{"formula": "Y4W2Si3C3", "sg": "C2/c", "xc": "r²SCAN", "states at Fermi level with spin-orbit coupling [per eV per atom]": 0.35, "cohesive energy with spin-orbit coupling [eV/atom]": 6.23}
{"formula": "C14H10O2", "sg": "P-1", "xc": "r2SCAN+rVV10", "elastic constant (C45) [GPa]": 3.3, "elastic constant (C46) [GPa]": -1.9, "elastic constant (C56) [GPa]": -0.2}